Simulation summary

When one CO2 molecule on an unsupported monolayer of h-BN perforated by an 16-atom pore with the four-ring pyrene geometry and 10 singly H-capped rim atoms (inequivalent top and bottom sides of the relaxed defect, top assigned to one of them by convention) is calculated with r2SCAN+rVV10, the zero-point contribution to the permeation TS energy with respect to the isolated gas-phase species is 0.011 eV.